At the DFT-PBEsol level, AgCuAl (Imm2) shows a unit-cell edge length a of 3.077 Å, a lattice constant b of 3.170 Å, a cell parameter along the c axis of 8.689 Å, a ρ_calc of 7.774 g/cm3, an average distance from each atom to its closest neighbor of 2.590 Å and a min. internuclear distance of 2.538 Å.